At the LAK on r2SCAN geometries level, a Zn atom (bonded to 4 O; 3.10 Å from the defect) at interstitial H (charge +1; as a hydroxyl; nearest metals Zn at 2.5 Å, In at 2.6 Å, Ga at 2.9 Å, Zn at 2.9 Å and Zn at 3.1 Å) in amorphous InGaZnO4 (cooled at 3 K/ps) (remark: such values missed their lab check; a learned potential made the glass; includes a lasting rearrangement of the glass) shows a zinc-67 quadrupolar coupling C_Q of 33.7 MHz.